Cd2O3Sr (space group Immm, No. 71)
functional: hybrid DFT (HSE06)
remark: doubtful: it includes the strain energy of another functional's geometry
heat of formation: -1.56 eV atom⁻¹

Ba2O6SnTa (space group P4/mmm, No. 123), uniaxial strain ∥ [110]: +1.5%
functional: hybrid DFT (HSE06)
lowest optical phonon frequency at Γ (imaginary shown as negative): 44.16 cm^-1

TaPt (space group P4/nmm), +3% biaxial strain in the (100) plane, other dimensions held
functional: hybrid DFT (HSE06)
remark: without LO-TO splitting
top zone-centre optical mode: 175 cm^-1

Cd3Se7Zn4 (space group R3m, No. 160), -1% (0001) biaxial strain
functional: DFT-PBEsol
atomic volume: 24.4 Å^3/atom

YSc6GaN8 (space group Cmmm)
functional: BEEF-vdW
effective mass of electrons: 0.25 m_e

ordered LiBS0.5TeSe0.5 (space group C2, No. 5)
functional: DFT-PBEsol
effective mass of electrons: 0.41 m_e

GeSe2 (space group P-3m1, No. 164)
functional: MACE-MPA-0 (machine-learned potential)
highest Γ-point phonon frequency of the simulation cell: 219.4 cm^-1

Cu6MoNb (space group P4/mmm, No. 123)
functional: hybrid DFT (HSE06)
atomic volume: 13.0 Å^3/atom

BaNi2SbAs (space group I4mm)
functional: PBEsol+DMFT
computed band gap: 0.00 eV

ordered Ga0.5Al0.25In0.25As0.75Sb0.25 (space group Cm, No. 8), +2% (100) biaxial strain
functional: DFT (r2SCAN)
lowest optical phonon frequency at Γ (imaginary shown as negative): 68.84 cm^-1

GePbSi2Sn4 (space group Cm, No. 8)
functional: optB86b-vdW
electronic density of states near the Fermi level (within about 0.4 eV): 0.157 states/eV per atom

ordered In0.75Ga0.25P (space group P-4m2, No. 115)
functional: hybrid DFT (HSE06)
atomic volume: 24.3 Å^3/atom